Calculations on BeHF (I212121) (-2% biaxial strain in the (100) plane) with rVV10 yield an energy relative to the unstrained structure of 2.447 meV per atom and an average in-plane stress (tensile positive) of -1.468 GPa.
Calculations on VAu4 (I4/mmm) (-1.5% biaxial strain in the (001) plane) with MACE-MPA-0 (machine-learned potential) yield an energy relative to the unstrained structure of 3.231 meV per atom and an average in-plane stress (tensile positive) of -2.135 GPa.